Calculated properties

unfunctionalized (0001) face of hexagonal La2O3, surface O atom (bonded to O and 3 La; 1.4 Å below the adsorbate-free surface's top heavy atom) beside reacted F2 (split into 2 × F (on La)), areal coverage of 0.83 per square nanometer | r2SCAN ΔSCF on r2SCAN+rVV10 geometries (remark: its lab check passed, but had no case like this; the substrate's O line converged slowly; other products may be lower; a little less sure, as it converged slowly) | O 1s core-level shift with respect to the substrate line: 3.04 eV | O 1s XPS shift due to final-state effects, measured from the substrate's own peak: 0.42 eV
Rh(acac)(CO)2* on Rh(111) with 15.9 Zn per nm² preadsorbed, 1.57 nm² cell, acac: acetylacetonate | RPBE//rev-vdW-DF2 (remark: the same calculation in rev-vdW-DF2 missed its lab check on clean surfaces) | adsorbate binding energy (negative = attractive): 0.46 eV
acid dissociation [Sn(C2H6O7P2)(OH)(H2O)]⁻ ⇌ [Sn(C2H4O7P2)(H2O)2]²⁻ + H⁺ in aqueous solution, ligand, in any protonation state: 1-hydroxyethane-1,1-diphosphonate | ωB97M-V/C-PCM//B3LYP-D4 with no outer waters and a literature proton hydration energy (remark: the same calculation in ωB97M-V/SMD missed its lab check) | pKa (25 °C): 10.6
bare GaAs(110) surface, surface Ga atom (bonded to 3 As, and to F of the adsorbate; 0.2 Å below the adsorbate-free surface's top heavy atom) beside reacted XeF2 (split into Xe (with no bond to the surface), F (on Ga) and F (on As)), areal coverage of 0.74 per square nanometer | PBEsol ΔSCF on r2SCAN+rVV10 geometries (remark: its lab check passed, but had no case like this; its calibration, in a metal, may not carry over; other products may be lower) | Ga 2p3/2 BE (vs. E_vac of the adsorbate-free surface, one-point calibration to experiment): 1121.61 eV
rutile (titanium(IV) oxide), Ag at the Ti position, charge -2, spin 1/2, about C2h symmetry, nucleus: Ti with 6 O at 1.81 to 2.03 Å, 2.95 Å from the atom with the most spin, mean of 2 alike | DD-PBE0 on HSE06 geometries | net spin within the atom's Voronoi cell: -0.006 electrons
the reaction SiH2I2* → SiH2I* + I* on Ni/Si-terminated NiSi(111) precovered with 1.9 acac per nm², 1.54 nm² cell, acac: acetylacetonate | harmonic transition-state theory on r2SCAN+rVV10//rev-vdW-DF2 (remark: the same calculation in rev-vdW-DF2 missed its lab check on clean surfaces' barriers; any barrier to entering the layer is left out; no saddle was found on the path) | log10 of the probability of reaction per impinging gas molecule at 300 °C, provided the layer does not block it: -0.1
a Si dangling bond (backed by two O and one Si) near the interface of SiO2 on Si(111), 1.4 Å into the amorphous SiO2 from interface 1, total charge +1, reaction: Si-H → bare Si + H in a nearby bond | HISS + transition-state theory with a kT/h prefactor (remark: one path at one site in one model; the same calculation in HSE06 missed its lab check) | log10 k_r (s⁻¹, ZPE-corrected, T = 125 °C): 6.4 | log10 k_r (s⁻¹, ZPE-corrected, T = 400 °C): 9.3
tetragonal (P42/nmc) ZrO2 with Ga on 9.38% of the cation sites and V on 9.38% of the cation sites, stress-free, one quasi-random Zr26Ga3V3O64 cell | HSE06 (remark: not checked against measurements; the tetragonal cell is distorted, and is tetragonal only on average) | theoretical E_gap (counting any defect levels): 3.85 eV
reaction Ta((CH3)3CN)(N(CH3)2)2(NH2)* → Ta((CH3)3CN)(HN(CH3)2)(N(CH3)2)(NH)* on N-terminated ε-TaN(10-11) | rev-vdW-DF2 (remark: this method missed its lab check; the barrier may be far too high, as the path may not begin at the reactant's lowest pose) | energy barrier for the surface reaction from the adsorbed initial state: 1.25 eV
alpha-quartz silicon(IV) oxide [P3221], Al–Ga defect pair (Al_Si–Ga_Si), most favourable atomic arrangement for each defect charge | HSE06 (remark: the pair may not be bound; not checked against measurements) | P_min (q = -2, E_F at VBM), lowest principal value of the elastic dipole tensor P_ij (P > 0 for expansion): 0.9 eV | elastic dipole tensor, middle principal component, q = -2, E_F at VBM, positive if the defect expands the lattice: 2.6 eV | largest principal value of the elastic dipole tensor in charge state -2 with the Fermi level at the VBM (positive for lattice expansion): 5.8 eV
tetragonal (P42/nmc) phase of HfO2 doped with Ho on 18.8% of cation sites, with 4.69% of the O sites vacant for charge compensation, 0 GPa, Hf26Ho6O61 quasirandom supercell, single configuration | r2SCAN+rVV10 (remark: this method missed its lab check; the tetragonal cell is distorted, and is tetragonal only on average; linear only in small fields; nearer to cubic than to tetragonal) | orientationally averaged static dielectric constant, clamped cell: 28.8 | minimum principal value of the static relative permittivity tensor at fixed strain: 24.9 | intermediate principal component of the static permittivity tensor (clamped): 26.2 | largest eigenvalue of the static dielectric tensor at fixed strain: 35.3
amorphous ternary oxide containing gallium and zinc in a mole ratio of 2 to 1, Zn atom (bonded to 4 O; to 5 O without the defect; 2.41 Å from the defect) at an O vacancy (charge +2; the missing O was bonded to 2 Ga and 2 Zn; nearest metals Ga at 2.1 Å, Ga at 2.3 Å, Zn at 2.4 Å, Zn at 2.7 Å and Ga at 3.6 Å) | r2SCAN (remark: not checked against measurements; a learned potential made the glass; without the cell's charged background, about 0.2 eV higher per unit of positive charge; with the core hole its sign may differ) | ΔE_B(Zn 1s, initial state) with respect to the pristine-film Zn average: 0.51 eV | initial-state chemical shift of the Zn 1s XPS binding energy from the same atom's defect-free value: 0.39 eV
aqueous-phase scission of the silicon–oxygen bond in SiF3-OSi(OH)3 (a molecular model for SiO2) by the OH⁻ ion, no additional explicit waters, 1 M etchant, associative pathway | PBE0-D3(BJ)/SMD//B3LYP-D4 (remark: this method missed its lab check; the change with temperature is unreliable; with so few waters the barrier may be far off) | log10(k_Eyring/s⁻¹) per bond at 80 °C with 1 mol/L etchant: 0.4
CH2CH2OH adsorbed on Mo(110) precovered with 2.3 acac per nm², 1.75 nm² cell, acac: acetylacetonate | optB88-vdW//rev-vdW-DF2 (remark: the same calculation in rev-vdW-DF2 missed its lab check on clean surfaces; the layer has a lower arrangement that the search missed) | E_form (ref. CH4(g), H2O(g), H2(g)): 1.28 eV
diamond(100)-(2×1), with one H on each dimer atom, etch step (*C)2(*CH)CH + CF3(g) → (*C)2(*CH)C• + CHF3(g) (CF3• taking H), 1.01 nm² cell | transition-state theory on rev-vdW-DF2//r2SCAN+rVV10 (remark: r2SCAN+rVV10 missed its lab check on barriers; semilocal DFT tends to lower or remove radicals' barriers) | log10(r/s⁻¹) for barrier crossing per vacant site from the gas at 1 Torr and 25 °C: 3.9 | log10(r/s⁻¹) for barrier crossing per vacant site from the gas at 1 Torr and 250 °C: 3.4 | log10(r/s⁻¹) for barrier crossing per vacant site from the gas at 1 Torr and 600 °C: 3.3
As on Ga's site with added H near the interface of Al2O3 on As-terminated In0.5Ga0.5As(001), 2.3 Å into the In0.5Ga0.5As from interface 1, the upper As-terminated (001) face of In0.5Ga0.5As against Al2O3 | TASK (remark: one site in one model; shallow levels aren't counted) | equilibrium charge state with E_F = E_VBM of In0.5Ga0.5As: 1 e | stable defect charge state at E_F = E_C of In0.5Ga0.5As: -1 e
4H-carborundum [P63mc], defect pair of P at the Si position and vanadium at the Si position, 4H polytype, charge +1, spin 1/2, on the quasi-cubic site of Si and the quasi-cubic site of Si, about C1 symmetry, nucleus: Si with 4 C at 1.87 to 1.89 Å, 3.15 Å from the atom with the most spin | HSE06 | net spin within the atom's Voronoi cell: 0.009 electrons | integrated s spin density inside the atomic PAW sphere: 0.003 electrons | p contribution to the site's PAW-sphere spin magnetisation: 0.005 electrons
gas-phase dissociative electron attachment e⁻ + BMe2(OPh) → BMe2 + OPh⁻ | PBE0-D3(BJ)//ωB97X-D3(BJ) (remark: not checked against measurements) | thermodynamic energy threshold E_thr at 0 K: 2.70 eV
gas-phase reaction of Rh(Me-amd)(CO)2 with Cl2 by oxidative addition to form Rh(Me-amd)Cl2(CO)2, Me-amd: N,N'-dimethylacetamidinate | r2SCAN-D4//ωB97X-D3(BJ) (remark: the same calculation in ωB97M-V missed its lab check on transition metals' reaction enthalpies; a species has a lower, rearranged form; the path may end in a higher isomer of the product) | enthalpy of reaction at 298 K: -221.9 kJ mol⁻¹
zinc blende GaN with Li on 8.33% of the cation sites and Ta on 8.33% of the cation sites, stress-free, one quasi-random Ga40Li4Ta4N48 cell | r2SCAN+rVV10 (remark: not checked against measurements) | energy relative to the wurtzite-type (B4) structure: -19.7 meV per formula unit
amorphous ternary oxide containing indium and gallium in a mole ratio of 3 to 1, O atom (bonded to 4 In at 2.07 to 2.36 Å), pristine structure from quench run 5 | LAK on r2SCAN geometries (remark: such values missed their lab check; a learned potential made the glass) | C_Q(¹⁷O): 2.13 MHz
gaseous SiBrI2, name: bromodiiodosilyl radical | binary-encounter-Bethe (BEB) theory on Hartree-Fock orbitals with an ωB97M-V threshold (remark: this method missed its lab check) | peak value of the total electron ionisation cross-section Q_ion: 17.1 Å²
antipolar Pbca phase of HfO2 with Gd substituted on 6.25% of the cation sites and 1.56% of the O sites vacant for charge compensation, Hf30Gd2O63 SQS supercell, one configuration, matched to the polar phase's (111) plane at +3% biaxial strain, own lowest-energy orientation | HSE06 on r2SCAN+rVV10 geometries (remark: not checked against measurements; 4f levels left out) | highest occupied level relative to that of the polar Pca2_1 film, aligned at the anions: -0.07 eV | anion-aligned conduction band edge, with the polar Pca21 film's conduction band edge as zero: 0.54 eV
cyclo[C(CCH2)CHCHCHCH] adsorbed on Ru/Si-terminated CsCl-type RuSi(110) precovered with 14.4 Si per nm², surface cell area 0.97 nm² | rev-vdW-DF2 (remark: this method missed its lab check on clean surfaces) | adsorbate binding energy (negative = attractive): -2.41 eV | change in adsorption energy relative to the clean surface (positive = weaker binding): 0.19 eV
tetragonal (P42/nmc) HfO2 with Y on 12.5% of the cation sites and W on 6.25% of the cation sites, stress-free, one quasi-random Hf26Y4W2O64 cell | PBEsol (remark: the same calculation in r2SCAN+rVV10 missed its lab check; the tetragonal cell is distorted, and is tetragonal only on average) | ΔE vs. Pca2_1: -1.4 meV per formula unit
orthorhombic diantimony triselenide, N interstitial defect | HSE06 | nearest-neighbour N–Se distance, charge state +3: 1.84 Å | nearest-neighbour N–Se distance, charge state +1: 1.83 Å | nearest-neighbour N–Se distance, charge state -1: 1.87 Å | nearest-neighbour N–Sb distance, charge state -3: 2.03 Å
beta-gallium sesquioxide, Al–Fe defect pair (Al_Ga–Fe_Ga), charge +1, spin 2, on the Ga site with 6 O at a mean 2.00 Å and the Ga site with 6 O at a mean 2.00 Å, about C1 symmetry, nucleus: O with 1 Fe at 1.89 Å and 3 Ga at 1.91 to 2.18 Å, 1.89 Å from the atom with the most spin | HSE06 (remark: the ground state is unsure) | isotropic ¹⁷O hyperfine constant A_iso: -3.85 MHz | A_dip(¹⁷O) (A∥ = A_iso + 2A_dip): 3.63 MHz | electric quadrupole interaction constant eQV_zz/h of O-17: -4.41 MHz | electric field gradient asymmetry parameter: 0.80 | net spin within the atom's Voronoi cell: -0.049 electrons | integrated s spin density inside the atomic PAW sphere: 0.001 electrons
β-trisilicon tetranitride, Al–O defect pair (Al_Si–O_N), N site in a shell of 3 Si, mean radius 1.73 Å, charge states -1 and -2 with net moments of 1 μB and 0 μB respectively | r2SCAN (remark: one charge is never the lowest (negative U); the pair isn't bound at some charges; such values missed their lab check) | emission FWHM at 0 K for hole capture in charge state -2: 0.62 eV
hafnium zirconate (HfZrO4) [Pc], Sr–Ti defect pair (Sr_Hf–Ti_Hf), polar orthorhombic phase, Hf and Zr in alternate (001) planes, charge -1, spin 1/2, about C1 symmetry, nucleus: O with 1 O at 2.07 Å, 1 Hf at 2.08 Å, 1 Zr at 2.10 Å and 1 Sr at 2.33 Å, with the most spin | HSE06 (remark: this charge is never the stable one) | isotropic ¹⁷O hyperfine constant A_iso: -56.5 MHz | A_dip(¹⁷O) (A∥ = A_iso + 2A_dip): -95.7 MHz | electric quadrupole interaction constant eQV_zz/h of O-17: -9.89 MHz | electric field gradient asymmetry parameter: 0.38 | net spin within the atom's Voronoi cell: 0.592 electrons | integrated s spin density inside the atomic PAW sphere: 0.011 electrons
Ti(OiPr)4 adsorbed on Si0.5Ge0.5(100), with OH on each dimer's Si and H on its Ge, on alternate sides of the row, associative (non-dissociative) adsorption at 0.41 nm⁻² | rev-vdW-DF2//r2SCAN+rVV10 (remark: not checked against measurements; one random arrangement of the alloy) | electronic adsorption energy ΔE_ads, exothermic negative: -1.19 eV
F diffusion along the Σ3 (110) twist grain boundary in bcc W | RPBE (remark: the same calculation in r2SCAN missed its lab check) | energy difference between substitutional F and the most stable state of F there: 0.00 eV | energy penalty for interstitial occupancy by F relative to its most stable state there: 0.57 eV
diamond-cubic Ge [Fd-3m], Ga on Ge's site next to N on Ge's site, at the measured lattice, charge 0, atom: Ge with 1 N at 2.08 Å and 3 Ge at 2.50 to 2.52 Å, 2.1 Å from the defect | r2SCAN ΔSCF (remark: such values missed their lab check; one k-point can split like atoms by about 0.3 eV; less sure, as charge may have moved towards the hole) | change in germanium 2p binding energy from its perfect-crystal value: 0.64 eV | screening contribution to the Ge 2p binding-energy shift with respect to the pristine crystal: 0.08 eV